AuGaSe2 (space group P42/m), P_Se, 1 of 16 replaced
functional: DFT (r2SCAN)
total spin moment per cell: 1 Bohr magnetons
largest local spin magnetic moment μ_spin: 0.348 Bohr magnetons

LiSnS2 (space group R-3m)
functional: DFT-PBEsol
E_f: -0.8 eV atom⁻¹

InSbSe3 (space group Pnma)
functional: DFT-PBEsol
volume: 26 A^3/atom

VPt3 (space group P63/mmc), Ag_Pt, 1 of 18 replaced
functional: HISS
remark: doubtful: the cells may be in different spin or electronic states, so their differences needn't come from the stated change
D(E) averaged from about 0.4 eV below to about 0.4 eV above EF: 0.453 states/eV per atom
spin polarisation near the Fermi level: 25.45 %
total spin moment per cell: 9.642 Bohr magnetons
largest local spin magnetic moment μ_spin: 1.959 Bohr magnetons

Ag2Te2Se(1 0 0) surface (space group C2/m), 10.4 Å thick film
functional: vdW-DF2
work function: 5.2 eV

V3W3N4(1 1 0) surface (space group P4mm), 4.1 Å thick film
functional: rev-vdW-DF2
calculated Eg: 0.0 eV

Sr2Ca2MgCdP4 (space group Cm)
functional: DFT (r2SCAN)
directionally averaged hole effective mass (harmonic mean): 0.461 m₀
Hill-averaged shear modulus GH: 33.25 GPa
E_VRH: 81.47 GPa
E_mix (ref. SrCaMgP2 and SrCaCdP2, both Cmc21): -0.070 meV atom⁻¹
Poisson's ratio (Hill): 0.225
longitudinal sound velocity vl (polycrystalline): 5.232 km/s

silicon(IV) oxide (space group Cc), Ag_Si (site 2 of 2), 1 of 12 replaced
functional: N12
remark: doubtful: it includes the strain energy of another functional's geometry
energy of substitution: 13.0 eV

Pt3S4Te2 (space group C2/m), V_S^×, vs. pure elements, 27 atoms/cell
functional: SCAN+rVV10
remark: doubtful: it includes the strain energy of another functional's geometry
energy of formation: 2.2 eV

La2Pd2Cu(1 0 0) surface (space group Immm), 6.8 Å thick film
functional: DFT-PBEsol
work function: 3.1 eV

ZrTi3Se8 (space group R-3m), ultrathin sheet, number of layers: 2
functional: HSE06+D3(BJ)
remark: doubtful
calculated Eg: 0.2 eV

VRh3(0001) surface (space group P63/mmc), 12.8 Å thick film
functional: OFR2
D(E) averaged from about 0.2 eV below to about 0.2 eV above EF: 1.050 states/eV per atom

MgFeIr2(1 1 0) surface (space group Fm-3m), 8.5 Å thick film
functional: MVS
D(E) averaged from about 0.2 eV below to about 0.2 eV above EF: 0.597 states/eV per atom
spin polarisation near the Fermi level: -25.34 %
largest local spin magnetic moment μ_spin: 3.408 Bohr magnetons

CaIrZn2 (space group Cmcm)
functional: hybrid DFT (HSE06)
calculated Eg: 0.0 eV

Ba2Bi2O2Te3 (space group C2/m)
functional: OFR2
remark: doubtful: it includes the strain energy of another functional's geometry
E_f: -1.5 eV atom⁻¹

ε-Fe2N-type tungsten hemicarbide(11-20) surface, 7.8 Å thick film
functional: hybrid DFT (HSE06)
remark: doubtful: it includes the strain energy of another functional's geometry
surface energy γ: 3.6 J/m2

HfTiMoCo (space group F-43m), V_Ti^×, simulation box of 32 atoms
functional: DFT (r2SCAN)
remark: doubtful
spin polarisation near the Fermi level: -10.17 %
largest local spin magnetic moment μ_spin: 1.127 Bohr magnetons

Mg2Y3Au3In (space group Amm2), (010) surface, 13.0 Å film
functional: DFT (r2SCAN)
calculated Eg: 0.0 eV

Pt2GeBi (space group Pbcm)
functional: PET-MAD-S 1.6 (machine-learned potential)
lowest zone-centre optic mode frequency (negative when imaginary): 36.59 cm-1

La2Ir2Ni (space group Immm)
functional: BLYP
D(E) averaged from about 0.2 eV below to about 0.2 eV above EF: 0.563 states/eV per atom

ScInZnSe3 (space group P21/m), (010) surface, 7.8 Å film
functional: HSEsol
remark: doubtful: it includes the strain energy of another functional's geometry
surface energy γ: 0.5 J/m2

NiCu2Al(11-20) surface (space group R3m), 7.9 Å thick film
functional: DFT (r2SCAN)
work function: 4.3 eV

SrAg2Zn (space group R3m), V_Zn^×, simulation box of 32 atoms
functional: DFT-PBEsol
D(E) averaged from about 0.4 eV below to about 0.4 eV above EF: 0.445 states/eV per atom

SrCaTe4(1 0 0) surface (space group P4/nbm), 13.7 Å thick film
functional: hybrid DFT (HSE06)
calculated Eg: 1.4 eV

K4Ta3NbO12 (space group Im-3m), neutral Nb-on-Ta antisite, 40-atom cell, from the pure elements
functional: SCAN+rVV10
energy of formation: 0.5 eV

Zr2Ti6Si7Ge (space group Cm), Zr_Ti^× (site 3 of 5), simulation box of 32 atoms
functional: HSEsol
D(E) averaged from about 0.4 eV below to about 0.4 eV above EF: 0.259 states/eV per atom

Hf6ZrN7 (space group C2/m), C substituting for N (site 3 of 4), 1 in 21
functional: DFT (r2SCAN)
D(E) averaged from about 0.4 eV below to about 0.4 eV above EF: 0.289 states/eV per atom

In4PAsSb2 (space group P3m1)
functional: DFT-PBEsol
lowest zone-centre optic mode frequency (negative when imaginary): 26.70 cm-1

WNi2Ru2 (space group C2/m)
functional: PET-OMat-S (machine-learned potential)
polycrystalline shear wave velocity: 2.944 km/s
θD from elastic constants: 416.1 K

La6SnBi (space group P4/mmm), In_Sn, 1 of 4 replaced
functional: DFT-PBEsol
D(E) averaged from about 0.4 eV below to about 0.4 eV above EF: 1.202 states/eV per atom

MnP-type palladium monosilicide (space group Pnma), Zn_Pd, 1 of 16 replaced
functional: SevenNet-0 (machine-learned potential)
remark: doubtful: it relaxed to a cell whose proportions differ from the given one's by over 8%
energy of substitution: 1.5 eV

Ca2RuGa3(10-10) surface (space group P63/mmc), 9.5 Å thick film
functional: hybrid DFT (HSE06)
remark: doubtful: it includes the strain energy of another functional's geometry
surface energy γ: 0.8 J/m2